Computed values

Task: estimate the DD-r²SCAN result for a germanium–germanium defect pair ($\mathrm{Ge_{Zr}}$–$\mathrm{Ge_{Zr}}$) in monoclinic ZrO$_2$ (most favourable atomic arrangement for each defect charge) (remark: the supercell may bias an open shell's anisotropy; not checked against measurements).
Answer: lowest principal value of the elastic dipole tensor for q = +1, E$_F$ = E$_{VBM}$ (positive = expansive) -29.4 eV, median eigenvalue of P$_{ij}$ for q = +1 and E$_F$ = E$_v$ (positive = lattice expansion) -14.7 eV and maximum principal elastic dipole, charge +1, E$_F$ − E$_{VBM}$ = 0 (positive for expansion) 3.5 eV

Task: estimate the PBEsol result for randomly placed Rh atoms on Ir sites in Ir (Fm-3m) (c = 25.0/100 per lattice site).
Answer: root-mean-square displacement of atoms from their ideal lattice positions 0.01 Å and greatest principal strain in any simulation cell with respect to the perfect crystal of equal volume, uncertain by ≤2 points 0.0 %

Task: estimate the rev-vdW-DF2//r²SCAN+rVV10 result for the etch step (*N)2SiF2 + ClF3(g) → (*N)SiF3 + *N(ClF2) (ClF3 breaking the Si-N back bond; once the site has reacted with 1 HF) on amorphous Si$_3$N$_4$ with 4.3 × 10¹⁴ F/cm² and 4.3 × 10¹⁴ NH/cm² (Si site, starting coordination 2 F (1.58, 1.58 Å) + 2 N (1.72, 1.74 Å), rupture of the 1.72 Å bond, lateral cell area 1.16 nm²) (remark: not checked against measurements; its edge-sharing tetrahedra may be unusually reactive; one patch of a glass that a learned potential made; one site of one small amorphous model; the surface is metastable, as it has a lower form).
Answer: product energy relative to the separated reactants -1.99 eV

Task: estimate the RPBE ΔSCF on r²SCAN+rVV10 geometries result for an Al atom (in CH3Al; bonded to C, and to 3 Co of the surface) of reacted AlMeCl2 (split into CH3Al (on Co) and 2 × Cl (on Co)) on bare Co(0001) (coverage 1.19 per nm²) (remark: its lab check passed, but had no case like this; its calibration, in a metal, may not carry over; other products may be lower).
Answer: Al 2p3/2 core-level binding energy relative to E$_F$ (calibrated against one experimental peak) 72.50 eV